DFT results

According to GGA-PBEsol, (Si, Ti)-codoped t-ZrO2 (P42/nmc) with dopants on 6.25% and 6.25% of cation sites, respectively (relaxed lattice parameters and positions (zero stress), one Zr28Si2Ti2O64 SQS, no configurational averaging) (remark: the same calculation in r2SCAN+rVV10 missed its lab check; the monoclinic phase is strongly distorted) has a ΔE vs. monoclinic (P2_1/c) of 7.0 meV per formula unit.